Compound  Symmetry  Functional  net magnetization [Bohr magnetons per atom]
Cs$_2$Cu$_2$P$_6$O$_{18}$·8H$_2$O  No. 2  r2SCAN meta-GGA  0.0
Ba$_5$O(PO$_4$)$_3$  No. 176  r2SCAN meta-GGA  0.0
Zr$_4$Co$_3$  No. 12  r2SCAN meta-GGA  0.0
CeTc$_4$P$_2$  No. 65  r2SCAN meta-GGA  0.0
NaAgPuS3  P21/m  r2SCAN meta-GGA  0.7
Ba5Sr2  R-3m  r2SCAN meta-GGA  0.0
AlCrWO6  P-31c  r2SCAN+U  0.0
La$_2$AgSb  No. 123  r2SCAN+rVV10  0.2
FeBr2·4H2O  P21/c  r2SCAN+U+rVV10  0.3
Ag$_2$Mn$_3$V$_3$O$_{12}$  No. 15  r2SCAN+U  0.7
rhombohedral CeK2CsF6  R3, No. 146  r2SCAN+U  0.1
SrCu2F11  I4/mcm  r2SCAN meta-GGA  0.0
BiNi4O8  R-3  r2SCAN+U  0.0
Mg2InNpO6  R3  r2SCAN meta-GGA  0.2
BaCu2RhF8  C2/m  r2SCAN+U  0.1
Ta$_3$VSe$_8$  No. 166  r2SCAN+rVV10  0.0